Simulation summary

Within optB88-vdW on rev-vdW-DF2 geometries, an ordered monolayer of the carboxylic acid C12H25NO2 (R-COOH → RCOO* + ½ H2, R = 11-aminoundecyl) on pristine Co(0001) (molecules packed at 4.76 per nm², 1 to a cell) (remark: not checked against measurements) is found to have a SAM formation energy per molecule vs the unfunctionalized surface and gas-phase precursor (negative if exothermic) of -2.53 eV.
Within optB88-vdW on rev-vdW-DF2 geometries, an ordered monolayer of the thiol C12H10S (R-SH → RS* + H*, R = biphenyl-4-yl, H* on a surface anion) on bare rutile TiO2(110) (molecules packed at 2.61 per nm², 1 to a cell) (remark: not checked against measurements; sensitive to the slab's thickness) is found to have a SAM formation energy per molecule vs the unfunctionalized surface and gas-phase precursor (negative if exothermic) of -1.76 eV.
An ordered monolayer of the phosphonic acid C18H39O3P (R-PO(OH)2 → RPO3* + H2, R = octadecyl) on pristine Ta(110) (molecules packed at 3.72 per nm², 2 to a cell) was studied in r2SCAN+rVV10 on rev-vdW-DF2 geometries (remark: not checked against measurements), where its SAM formation energy per molecule vs the unfunctionalized surface and gas-phase precursor (negative if exothermic) equals -5.97 eV and its WF of the uncoated surface equals 5.01 eV.
An ordered monolayer of the carboxylic acid C7HF5O2 (R-COOH → RCOO* + H*, R = pentafluorophenyl, H* on a surface anion) on unmodified GaN (10-10) surface (molecules packed at 3.04 per nm², 1 to a cell) was studied in BEEF-vdW on rev-vdW-DF2 geometries (remark: not checked against measurements), where its SAM formation energy per molecule vs the unfunctionalized surface and gas-phase precursor (negative if exothermic) equals -3.57 eV.
Within optB88-vdW on rev-vdW-DF2 geometries, an ordered monolayer of the alkyne C10H18 (R-C≡CH → RCC* + ½ H2, R = octyl) on pristine Ir(111) (molecules packed at 5.24 per nm², 1 to a cell) (remark: not checked against measurements; a thicker slab probably binds a little more strongly) is found to have a SAM formation energy per molecule vs the unfunctionalized surface and gas-phase precursor (negative if exothermic) of -2.11 eV.
Within r2SCAN+rVV10 on rev-vdW-DF2 geometries, an ordered monolayer of the carboxylic acid C19H38O2 (R-COOH → RCOO* + H*, R = octadecyl, H* on a surface anion) on unmodified AlN (10-10) surface (molecules packed at 4.32 per nm², 2 to a cell) (remark: not checked against measurements) is found to have a SAM formation energy per molecule vs the unfunctionalized surface and gas-phase precursor (negative if exothermic) of -5.61 eV.
An ordered monolayer of the alcohol C12H26O (R-OH → RO* + ½ H2, R = dodecyl) on pristine Cu(100) (molecules packed at 3.94 per nm², 1 to a cell) was studied in rev-vdW-DF2 (remark: not checked against measurements), where its SAM formation energy per molecule vs the unfunctionalized surface and gas-phase precursor (negative if exothermic) equals -1.33 eV, its ΔE_rxn per unit area (vs uncoated surface + gas, negative if exothermic) equals -5.2 eV/nm² and its WF of the uncoated surface equals 4.82 eV.
An ordered monolayer of the carboxylic acid C7H6O2 (R-COOH → RCOO* + H*, R = phenyl, H* on a surface anion) on adsorbate-free wurtzite-structure ZnO(10-10) (molecules packed at 2.39 per nm², 2 to a cell) was studied in BEEF-vdW on rev-vdW-DF2 geometries (remark: not checked against measurements), where its SAM formation energy per molecule vs the unfunctionalized surface and gas-phase precursor (negative if exothermic) equals -2.35 eV.